Calculated properties

According to DFT-HSE06, Cu2O5Ru in C2/m has a calculated band gap of 1.78 eV.

At the r2SCAN+rVV10 level, Rb2Se3Te2 in C2/m shows a plasma frequency of 3.12 eV, a rms Fermi velocity of 6.97 ×10⁵ m/s, a resistivity times mean free path of 43.9 ×10⁻¹⁶ Ω m², a lowest plasma frequency of 0.37 eV, a highest plasma frequency of 5.32 eV and a resistivity times mean free path along best axis of 16.1 ×10⁻¹⁶ Ω m².

At the r2SCAN+rVV10 level, SrGdAgSe2S in Cmcm shows a volume of 24.5 Å³ per atom.

According to DFT-r2SCAN, YAgAl4Ge2 in R-3m has an absorption of a small sphere in water (400 to 700 nm) of 10 μm²/μm³ and an absorption of a small sphere in water (700 to 1350 nm) of 5.4 μm²/μm³.

At the DFT-r2SCAN level, orthorhombic rubidium molybdate in Pnma shows a calculated least direct gap of 5.04 eV.

At the r2SCAN+rVV10 level, LaBi5 in Cmmm shows a volume of 31.2 Å³ per atom.

At the DFT-r2SCAN level, Cr4Mo in I4/m shows an elastic constant (C11) of 296 GPa, an elastic constant (C12) of 62.4 GPa, an elastic constant (C13) of 24.4 GPa, an elastic constant (C33) of 305 GPa, an elastic constant (C44) of 95.0 GPa and an elastic constant (C66) of 129 GPa.

At the DFT-r2SCAN level, AgCu4Sb in F-43m (remark: metallic, and in good metals electrons carry most of the heat) shows a bulk over shear modulus of 2.54, a longitudinal sound speed of 4.45 km/s, a transverse sound speed of 2.26 km/s, a mean sound speed of 2.53 km/s, a Debye temperature of 310 K and a minimum lattice thermal conductivity of 0.84 W/(m K).

At the DFT-r2SCAN level, Nb2MoRh in P4/mmm shows an absorption of a small sphere in water (400 to 700 nm) of 9.9 μm²/μm³ and an absorption of a small sphere in water (700 to 1350 nm) of 2.8 μm²/μm³.

At the r2SCAN+rVV10 shifted to the HSE06 gap level, Cl6HfLiTl in P-31c shows a refractive index at long wavelengths of 1.84, an electronic permittivity of 3.39, a refractive index at 589 nm of 1.89, a birefringence at long wavelengths of 0.027, a birefringence at 589 nm of 0.033 and a Abbe number of 25.

According to r2SCAN+rVV10, AlBr2Cl in Amm2 has a mean Bader charge (Al) of 2.41 e, a mean Bader charge (Br) of -0.78 e and a mean Bader charge (Cl) of -0.84 e.

According to DFT-r2SCAN, Ca2RhIn8 in P4/mmm has a permittivity at 633 nm (ε1) of -21 and a permittivity at 633 nm (ε2) of 25.